Computed values

## LaCaS$_{2}$, (110) thin film, about 12 Å thick ({100} on the underlying cubic axes), with Pb for the outermost Ca
PBEsol+SOC results
electronic DOS in a window of about ±0.2 eV centered on the Fermi energy: 0.468 states/eV per atom

## WTa$_{2}$Zr$_{2}$C$_{5}$ (#12), (100) surface plane, 9.2 Å film
r2SCAN+SOC results
electronic DOS in a window of about ±0.2 eV centered on the Fermi energy: 0.256 states/eV per atom

## Ti$_{3}$HfAs$_{2}$P$_{2}$ (#156)
optB88-vdW results
electronic DOS in a window of about ±0.2 eV centered on the Fermi energy: 0.361 states/eV per atom

## GaIn$_{4}$Ti$_{5}$ (#123), (110) surface plane, 6.2 Å film
r2SCAN+D3(BJ)-ATM results
electronic DOS in a window of about ±0.2 eV centered on the Fermi energy: 1.254 states/eV per atom

## samarium oxysulfide (Sm$_{2}$O$_{2}$S) (#164)
TM results
electronic DOS in a window of about ±0.2 eV centered on the Fermi energy: 1.101 states/eV per atom
near-E$_{F}$ spin polarization: 100 %
maximum local spin moment: 4.938 μ_B

## ZnIr$_{3}$Sc$_{2}$ (#164), (11-20) surface plane, 13.3 Å film
HSE06 results
electronic DOS in a window of about ±0.2 eV centered on the Fermi energy: 0.404 states/eV per atom

## Sc3PdO, (100) film, about 9 Å thick (on the ordered crystal's own axes), with Lu for the outermost Sc
r²SCAN results
electronic DOS in a window of about ±0.2 eV centered on the Fermi energy: 0.785 states/eV per atom

## LiC12 (P6/mmm), sheet, 1 layer
rev-vdW-DF2 results
electronic DOS in a window of about ±0.2 eV centered on the Fermi energy: 0.169 states/eV per atom

## Cu$_{4}$Ti (#62), (001) surface plane, 6.4 Å film
BEEF-vdW results
electronic DOS in a window of about ±0.2 eV centered on the Fermi energy: 0.559 states/eV per atom

## Rh7Ni2 (P-31m), (0001) surface, 12.8 Å film
r²SCAN results
electronic DOS in a window of about ±0.2 eV centered on the Fermi energy: 1.178 states/eV per atom
near-E$_{F}$ spin polarization: -8.65 %
maximum local spin moment: 1.081 μ_B

## GaFe$_{6}$ (#166), (0001) surface plane, 11.4 Å film
PBEsol results
electronic DOS in a window of about ±0.2 eV centered on the Fermi energy: 1.018 states/eV per atom
near-E$_{F}$ spin polarization: -20.59 %
maximum local spin moment: 2.927 μ_B

## In$_{3}$CuRh$_{2}$La$_{3}$ (#189), (10-10) surface plane, 13.0 Å film
HSEsol results
remark: doubtful
electronic DOS in a window of about ±0.2 eV centered on the Fermi energy: 0.421 states/eV per atom

## Y$_{3}$MgN (#167), (10-10) surface plane, 3.9 Å film
r²SCAN results
electronic DOS in a window of about ±0.2 eV centered on the Fermi energy: 0.995 states/eV per atom

## Ga$_{4}$Rh$_{2}$IrSr (#166), (10-10) surface plane, 4.8 Å film
r²SCAN results
electronic DOS in a window of about ±0.2 eV centered on the Fermi energy: 0.553 states/eV per atom

## Au$_{3}$Ca$_{2}$Sr (#123), (101) surface plane, 10.3 Å film
rev-vdW-DF2 results
electronic DOS in a window of about ±0.2 eV centered on the Fermi energy: 0.656 states/eV per atom

## AgAu$_{2}$RhSc$_{4}$ (#166)
HSE06 results
electronic DOS in a window of about ±0.2 eV centered on the Fermi energy: 0.507 states/eV per atom

## Mg2Ru2Sn (P4/mbm), (100) surface, 6.6 Å film
PBEsol results
electronic DOS in a window of about ±0.2 eV centered on the Fermi energy: 1.026 states/eV per atom

## RhV$_{2}$C (#160)
BEEF-vdW results
electronic DOS in a window of about ±0.2 eV centered on the Fermi energy: 0.770 states/eV per atom
avg. Fermi velocity v$_{F}$: 2.726 10⁵ m/s

## Cu$_{3}$NiPt (#44), (110) surface plane, 4.2 Å film
HSE06 results
electronic DOS in a window of about ±0.2 eV centered on the Fermi energy: 0.353 states/eV per atom

## Cu$_{3}$NiCo$_{3}$ (#44), (010) surface plane, 5.2 Å film
r²SCAN results
electronic DOS in a window of about ±0.2 eV centered on the Fermi energy: 0.684 states/eV per atom
near-E$_{F}$ spin polarization: -52.38 %
maximum local spin moment: 2.123 μ_B

## ZnNiY$_{2}$ (#225), (110) surface plane, 7.3 Å film
PBEsol results
electronic DOS in a window of about ±0.2 eV centered on the Fermi energy: 0.909 states/eV per atom

## Hf$_{4}$CN$_{3}$ (#123), (110) surface plane, 9.1 Å film
PBEsol results
electronic DOS in a window of about ±0.2 eV centered on the Fermi energy: 0.308 states/eV per atom

## InAuMgCa (#12), (110) surface plane, 4.1 Å film
HSE12s+SOC results
remark: doubtful
electronic DOS in a window of about ±0.2 eV centered on the Fermi energy: 0.656 states/eV per atom

## Al$_{7}$Ti$_{3}$ (#12), (110) surface plane, 3.7 Å film
r²SCAN results
electronic DOS in a window of about ±0.2 eV centered on the Fermi energy: 0.659 states/eV per atom